Crystal & Space group & System & Method & Remark & Result \\
\hline
Y6RuSb2 & P-62m & - & PBEsol & - & K0 68 GPa \\
Cu2CdSnSTe3 & Cm & point defect Bi_Te (site 2 of 2), substituted fraction x = 1/12 & HSE06 & doubtful: a missing or small moment may come from starting with too little spin, or none & ΔE_sub 1.62 eV \\